Calculated properties

* reconstructed amorphous SiO₂ with OH, one impact of a neutral 25 eV Ar atom, impacting along the normal, with in-plane distances of 1.06 Å from O (2.2 Å below the surface top) and 1.50 Å from Si (2.4 Å below the surface top), at 0 K: r2SCAN molecular dynamics (remark: the total energy wasn't well conserved; one trajectory, not a mean; a learned potential made the glass) greatest recoil energy of any of the slab's O atoms 6.33 eV, greatest recoil energy of any of the slab's Si atoms 1.01 eV, greatest recoil energy of any of the slab's H atoms 0.35 eV